Calculated properties

α-cristobalite SiO<sub>2</sub>(101) with a single-silanol density of 4.9 nm⁻², band of the Si-O stretch of O bonded to Mg and Si (one mode per cell) at the reacting site after the step O-SiMe3* + MgCp2 → O-Mg(C5H5)* + Si(C5H5)Me3 (earlier: SiMe3(NMe2) binds at O-H and loses NMe2 as HNMe2), 1.6 nm² cell by r2SCAN+rVV10 (remark: such values missed their lab check in r2SCAN+rVV10; the product may have lower forms) => harmonic wavenumber 1047 cm-1, harmonic wavenumber with deuterium substituted for hydrogen 1044 cm-1